tetragonal LaCo2B2C (space group I4/mmm) was studied in r²SCAN+rVV10, where its volume equals 12 Å³ per atom. Within DFT (r2SCAN), MgRhTl (space group Pmma) is found to have a calculated band gap of 0.0 eV. Within DFT (r2SCAN), tetragonal Pd6CuSn2 (space group P42/mnm) is found to have a bulk modulus of 164 GPa. SrSi2S5 (space group R-3c) was studied in DFT (r2SCAN), where its shear modulus equals 19 GPa and its Young's modulus equals 48 GPa. The (131) facet of orthorhombic Pd2Hg2Al (space group Cmmm) was studied in DFT (r2SCAN), where its work function equals 4.3 eV. ScNi2P2 (space group P-3m1) was studied in DFT (r2SCAN), where its net moment equals 0.0 μB per atom. Ra(NO3)2 (space group Pa-3) was studied in r²SCAN+rVV10, where its energy of formation equals -1.2 eV per atom. trigonal Ag12GaIr11S24 (space group P-3m1) was studied in r²SCANh, where its energy of formation equals -0.5 eV per atom. monoclinic Na2Zr9C6O6 (space group C2/m) was studied in DFT (r2SCAN), where its volume equals 13 Å³ per atom. Within DFT (r2SCAN), LaN (space group F-43m) is found to have a net moment of 0.0 μB per atom. tetragonal Nb3Ge (space group P42/n) was studied in DFT (r2SCAN), where its shear modulus equals 69 GPa and its Young's modulus equals 185 GPa. rhombohedral K3NaLa4O8 (space group R-3m) was studied in DFT (r2SCAN), where its energy of formation equals -2.9 eV per atom. orthorhombic RbCaReO5 (space group Cmcm) was studied in DFT (r2SCAN), where its net moment equals 0.0 μB per atom. Within DFT (r2SCAN), tetragonal Zr2FeH5 (space group P4/ncc) is found to have a shear modulus of 77 GPa and a Young's modulus of 195 GPa. A neutral vacancy on the vanadium sublattice in orthorhombic Al2VO4 (space group Pnma) (V-rich) was studied in r²SCAN+U, where its defect formation energy equals 2.4 eV. monoclinic BaSr2Ca2Si2N6 (space group C2/c) was studied in hybrid DFT (HSE06), where its calculated least direct gap equals 2.92 eV.